hexagonal aluminum diboride in P6/mmm, hexagonal, (10-11) surface, 12.2 Å slab by PBE (remark: doubtful: it includes the strain energy of another functional's geometry) => surface energy γ 1.47 J/m²
cubic niobium carbide, (001) surface, 4.4 Å slab by PBE (remark: doubtful: it includes the strain energy of another functional's geometry) => surface energy γ 1.50 J/m²; vs measured: NbC (Fm-3m): mean surface energy 2.35 J/m²
tetragonal IrRu in P4/mmm, tetragonal, (110) surface, 3.8 Å slab by PBEsol (remark: doubtful: it includes the strain energy of another functional's geometry) => surface energy γ 3.52 J/m²
zinc-blende indium phosphide, (110) surface, 12.6 Å slab by PBE => surface energy γ 0.59 J/m²; vs measured: surface energy 0.86 J/m² ((110) face, fracture surface energy)
rhombohedral ReMo in R-3m, rhombohedral, (10-10) surface, 4.0 Å slab by PBEsol (remark: doubtful: it includes the strain energy of another functional's geometry) => surface energy γ 3.40 J/m²
MgO in Fm-3m, (110) surface, 9.0 Å film by r²SCAN (remark: doubtful: it includes the strain energy of another functional's geometry) => surface energy γ 2.46 J/m²; vs measured: MgO (Fm-3m): surface energy 1.2 J/m² (experimental)
fcc copper, (111) surface, 10.3 Å slab by EAM (force field) => surface energy γ 1.18 J/m²; vs measured: Cu (fcc, Fm-3m): mean surface energy 1.75 J/m²
low quartz (silica), (0001) surface, 12.7 Å slab by r²SCAN (remark: doubtful: it includes the strain energy of another functional's geometry) => surface energy γ 2.57 J/m²; vs measured: SiO2 (quartz, P3121): mean surface energy 0.78 J/m² (powder)
rhombohedral PtNi in R-3m, rhombohedral, (11-20) surface, 6.7 Å slab by LDA => surface energy γ 2.55 J/m²
NaYAsBr in R3m, (11-20) surface, 4.1 Å film by LDA => surface energy γ 0.70 J/m²
rutile germanium dioxide, (101) surface, 9.7 Å slab by TPSS (remark: doubtful: it includes the strain energy of another functional's geometry) => surface energy γ 1.65 J/m²
Al3As2Sb in Imm2, (100) surface, 8.3 Å film by PBEsol => surface energy γ 0.71 J/m²
hexagonal ZnGdSi in P-6m2, hexagonal, (11-20) surface, 6.1 Å slab by PBEsol => surface energy γ 1.57 J/m²
tetragonal Au3Pd in I4/mmm, tetragonal, (100) surface, 8.1 Å slab by r²SCAN (remark: doubtful: it includes the strain energy of another functional's geometry) => surface energy γ 1.19 J/m²
D022 TiAl3 in I4/mmm, (100) surface, 7.6 Å film by PET-OMAD-S (machine-learned potential) => surface energy γ 1.88 J/m²
orthorhombic AlGa2N3 in Immm, orthorhombic, (010) surface, 4.2 Å slab by LDA => surface energy γ 1.29 J/m²